DFT results

Within HSE06@PBE, the (11-20) surface of CaSrF4 (space group R-3m) (4.0 Å film) is found to have an electron affinity χ of 1.03 eV.
Within MS2, the (001) surface plane of argutite (GeO2) (thickness t = 7.3 Å) is found to have an electron affinity χ of 6.61 eV.
Within PBE, a (100)-oriented In2AlAs2Sb surface (space group Imm2, no. 44) (thickness t = 8.7 Å) is found to have an electron affinity χ of 3.95 eV.
a (010)-oriented Hg2ZnTe3 surface (space group Imm2, no. 44) (thickness t = 20.0 Å) was studied in PBEsol, where its electron affinity χ equals 4.34 eV.
a (11-20)-oriented ordered In0.5Al0.5P surface (space group R3m, no. 160) (thickness t = 9.9 Å) was studied in LDA, where its electron affinity χ equals 4.65 eV.
a (11-20)-oriented CuPt-ordered InSb0.5As0.5 surface (thickness t = 6.7 Å) was studied in WC, where its electron affinity χ equals 4.39 eV.
An isolated sheet of ordered GaTe0.5Se0.5 (space group Cm, no. 8) (number of layers: 2) was studied in r2SCAN+D3(BJ) (remark: doubtful), where its electron affinity χ equals 4.24 eV.
Within LDA, a (100)-oriented ordered In0.4Al0.6As surface (space group Imm2, no. 44) (thickness t = 4.1 Å) is found to have an electron affinity χ of 3.77 eV.
a (100)-oriented Li2VAlO4 surface (space group Pmmn, no. 59) (thickness t = 8.1 Å) was studied in PBEsol, where its electron affinity χ equals 2.37 eV.
a (11-20)-oriented LaYO3 surface (space group P3m1, no. 156) (thickness t = 7.6 Å) was studied in PBE, where its electron affinity χ equals 1.35 eV.
An isolated sheet of SnSSe was studied in HSE06 (remark: doubtful), where its electron affinity χ equals 5.13 eV.
Within PBEsol+D3(BJ), an isolated sheet of Sb2Se3 (space group Pnma, no. 62) (layer number N = 1) is found to have an electron affinity χ of 4.38 eV. Measurements on Sb2Se3 (Pnma) find an electron affinity of 4.15 eV.
a (11-20)-oriented w-AlN surface (thickness t = 9.4 Å) was studied in SCAN, where its electron affinity χ equals 2.64 eV. In the lab, AlN (P63mc) shows an electron affinity of 1.9 eV.
The (11-20) surface of Pb2SeTe (space group R-3m) (8.9 Å film) was studied in LDA, where its electron affinity χ equals 3.90 eV.
Within r2SCAN, a (100)-oriented Ga6P3Sb2As surface (space group C2, no. 5) (thickness t = 6.1 Å) is found to have an electron affinity χ of 4.67 eV.
Within HSE06@PBE, a (110)-oriented rock-salt PbTe surface (space group Fm-3m, no. 225) (thickness t = 9.1 Å) is found to have an electron affinity χ of 3.66 eV. Experiment gives PbTe (Fm-3m) an electron affinity of 4.6 eV.
Within PBE0@PBE, the (100) surface of LiSbF2Br2 (space group Pmn21) (5.9 Å film) is found to have an electron affinity χ of 3.05 eV.
a (11-20)-oriented GeSiCSn surface (space group P3m1, no. 156) (thickness t = 3.7 Å) was studied in PBE, where its electron affinity χ equals 4.14 eV.
Within revPBE, a (001)-oriented SnSe2 surface (space group Fd-3m, no. 227) (thickness t = 11.1 Å) is found to have an electron affinity χ of 5.26 eV. In experiments on SnSe2 (P-3m1), the electron affinity is 5.18 eV (n-type).
The (11-20) surface of AgAuIn2O4 (space group P-6m2) (4.9 Å film) was studied in r2SCAN, where its electron affinity χ equals 4.40 eV.
A sheet of VBr3 was studied in HSE06 (remark: doubtful: the cells may be in different spin or electronic states, so their differences needn't come from the stated change), where its electron affinity χ equals 5.05 eV.
a (100)-oriented In3PAs2 surface (space group Imm2, no. 44) (thickness t = 4.3 Å) was studied in HSE06, where its electron affinity χ equals 3.32 eV.
The (010) surface of AgAlSSe (space group Cc) (12.5 Å film) was studied in PBEsol, where its electron affinity χ equals 4.19 eV.
An isolated sheet of ordered GeSe0.5S0.5 was studied in HSE06, where its electron affinity χ equals 3.08 eV.
Within HSE06@PBE, a sheet of Ge2NBr (space group Pmn21) (1 layer) is found to have an electron affinity χ of 4.05 eV.
Within r2SCAN+D3(BJ)-ATM, a (10-11)-oriented C surface (space group R-3, no. 148) (film thickness: 7.1 Å, termination: H) is found to have an electron affinity χ of 0.71 eV.
An isolated sheet of BiSbTe3 (space group P2_1/m, no. 11) (number of layers: 2) was studied in PBE+D3(BJ), where its electron affinity χ equals 4.34 eV.
A (001) film of PbSe (about 9 Å thick) was studied in WC, where its electron affinity χ equals 3.79 eV.
Within r2SCAN, an isolated sheet of SnHfO3 (space group R-3, no. 148) (number of layers: 2) is found to have an electron affinity χ of 2.36 eV.
A sheet of VOCl (space group Pmmn) (2 layers) was studied in LDA+U, where its electron affinity χ equals 5.21 eV.
Within SCAN, the (010) surface of SnSi2Ge3 (space group Imm2) (18.0 Å film, hydrogen-capped) is found to have an electron affinity χ of 3.59 eV.
Within revTPSS, a (0001)-oriented trigonal Te surface (thickness t = 6.0 Å) is found to have an electron affinity χ of 5.11 eV. In experiments on Te (P3121), the electron affinity is 4.6 eV.